First-principles data

According to HSE06 on r²SCAN+rVV10 geometries, anatase TiO2 with 2 Dy for Ti and 1 O vacancy in 16 formula units (lowest arrangement found, stress-free, space group P1) (remark: not checked against measurements; the anatase cell is probably only metastable; 4f levels left out) has a theoretical E_gap of 3.79 eV.
At the r²SCAN-D4/SMD//B3LYP-D4 level, the wet-etch step in which aqueous HF2⁻ and NH4⁺ together break the Si-O bond of the SiO2 model Si(OH)F2-OSiH3 (3 extra explicit H2O, [preassociated etchant] = 1 M, associative alternative to the lowest-energy path found) (remark: this method missed its lab check) shows a Gibbs free energy of activation ΔG‡ at 25 °C for the greatest climb from the reactants or any previously reached minimum of 37.4 kJ/mol.
According to ωB97M-V//ωB97X-D3(BJ), the splitting of gaseous SnI⁻ into a neutral tin atom and a singly charged iodine anion (remark: not checked against measurements; an atom's spin-orbit lowering may be too small) has a fragmentation energy at 0 K of 1.22 eV.
According to ωB97M-V/SMD//B3LYP-D4, HBr attack on a GaCl2(H2O)-PH2 cluster representing GaP with Ga–P bond rupture in aqueous medium (3 more waters included explicitly, 1 mol dm⁻³ etchant with its components already associated, metal first takes up the new ligand) (remark: this method missed its lab check; the change with temperature is unreliable; the metal has fewer neighbors than in many solids, so may react far more easily than its film; the metal may hold too few waters; ωB97M-V's barriers on metals are below measured ones) has a Gibbs free energy of activation ΔG‡ at 80 °C for the greatest climb from the reactants or any previously reached minimum of 53.1 kJ/mol and a lg(k/s⁻¹) per bond from Eyring theory at 80 °C and c(preassociated etchant) = 1 mol/L of 5.0.
According to RPBE//r²SCAN+rVV10, the etch step (*O)2SiF2 + HF(g) + H2O(g) → (*O)SiF3 + *OH + H2O(g) (HF breaking the Si-O back bond, with H2O as the proton's relay; once the site has reacted with 1 HF) on OH-terminated α-cristobalite SiO2(101) (4.9 single silanols/nm²) (1.63 nm² surface cell) (remark: r2SCAN+rVV10 missed its lab check on barriers; the saddle may be that of another motion) has an activation energy from the adsorbed state of 0.95 eV, a transition-state energy vs. reactants at infinite separation of 0.26 eV, a reverse activation barrier relative to the adsorbed products of 0.61 eV and a largest cumulative energy rise from any state to a later one on the reaction and desorption pathway of 1.27 eV.
According to HSE06, a N-on-O substitution adjacent to a Li-on-Zn substitution in IGZO [P2/m, monoclinic] (no cation disorder, lowest-energy defect geometry at each charge) (remark: the pair may not be bound; not checked against measurements) has a change in defect formation energy at -1.5% volumetric strain under hydrostatic deformation, charge state -2, Fermi level at the VBM of -41 meV, a change in defect formation energy at +1.5% volumetric strain under hydrostatic deformation, charge state -2, Fermi level at the VBM of 20 meV, an E_form(ε_biax = -2%) − E_form(ε_biax = 0), (001) plane, q = -2, E_F = E_V of 217 meV, an E_form(ε_biax = +2%) − E_form(ε_biax = 0), (001) plane, q = -2, E_F = E_V of -301 meV, a strain-induced shift in formation energy for charge state q = -2 with E_F at the valence band maximum, uniaxial stress along [100], ε = -1% of 18 meV and a strain-induced shift in formation energy for charge state q = -2 with E_F at the valence band maximum, uniaxial stress along [100], ε = +1% of -24 meV.
According to RPA@PBEsol//r²SCAN+rVV10, H2S adsorbed on hydroxylated monoclinic ZrO2(-111), with 4.5 bridging OH per nm² (coverage 0.75 per nm², intact) (remark: not checked against measurements; at best metastable, as a reacted form is lower in r2SCAN+rVV10) has an adsorption energy E_ads (negative = exothermic) of -0.59 eV.
At the DD-PBE0 on r²SCAN geometries level, an extra Ru atom in amorphous LaAlO3 (mean over cells' lowest sites) (remark: not checked against measurements; a learned potential made the glass) shows a transition level (4+/3+) above E_v of 2.05 eV, a triple donor level (3+/2+) above E_v of 2.76 eV, a double donor level (2+/+) above E_v of 3.48 eV, a donor level (+/0) above E_v of 4.28 eV and an acceptor level (0/-) above E_v of 4.59 eV.